{"formula": "Mg/Mo co-substituted wurtzite GaN with cation-site fractions of 37.5% Mg and 12.5% Mo", "case": "fully relaxed Ga24Mg18Mo6N48 supercell, one special quasi-random structure", "xc": "r²SCAN+rVV10", "average Bader charge per Ga atom [e]": 1.64, "average Bader charge per Mg atom [e]": 1.69, "average Bader charge per Mo atom [e]": 2.22, "average Bader charge per N atom [e]": -1.73}
{"formula": "layered hexagonal (held flat) GaN with Zn on 4.17% of the cation sites and Sn on 4.17% of the cation sites", "case": "stress-free, one quasi-random Ga44Zn2Sn2N48 cell", "xc": "r²SCAN+rVV10", "average Bader charge per Ga atom [e]": 1.70, "average Bader charge per Zn atom [e]": 1.14, "average Bader charge per Sn atom [e]": 2.16, "average Bader charge per N atom [e]": -1.70}
{"formula": "monoclinic P21/c Hf0.25Zr0.75O2 with 12.5% cation-site Ga doping and 3.12% of O sites vacant for charge compensation", "case": "fully relaxed Zr21Hf7Ga4O62 supercell, one special quasi-random structure", "xc": "r²SCAN+rVV10", "average Bader charge per Ga atom [e]": 2.01, "average Bader charge per Zr atom [e]": 2.67, "average Bader charge per Hf atom [e]": 2.72, "average Bader charge per O atom [e]": -1.34}
{"formula": "zinc blende GaN co-doped with 12.5% Sr and 12.5% Zr on the cation sites", "case": "fully relaxed Ga36Sr6Zr6N48 supercell, one special quasi-random structure", "xc": "r²SCAN+rVV10", "average Bader charge per Ga atom [e]": 1.61, "average Bader charge per Zr atom [e]": 2.25, "average Bader charge per Sr atom [e]": 1.44, "average Bader charge per N atom [e]": -1.67}
{"formula": "GaN with dual cation substitution by Mg (16.7%) and Zr (16.7%) in the layered-hexagonal (h-BN-type) phase, layers held planar", "case": "in-plane lattice fixed to that of wurtzite (0001) at 0% biaxial strain, one Ga32Mg8Zr8N48 special quasirandom structure", "xc": "r²SCAN+rVV10", "average Bader charge per Ga atom [e]": 1.68, "average Bader charge per Mg atom [e]": 1.70, "average Bader charge per Zr atom [e]": 2.30, "average Bader charge per N atom [e]": -1.78}
{"formula": "layered hexagonal (held flat) GaN with As on 2.08% of the anion sites", "case": "stress-free, Ga48N47As cell", "xc": "r²SCAN+rVV10", "average Bader charge per Ga atom [e]": 1.69, "average Bader charge per N atom [e]": -1.70, "average Bader charge per As atom [e]": -1.04}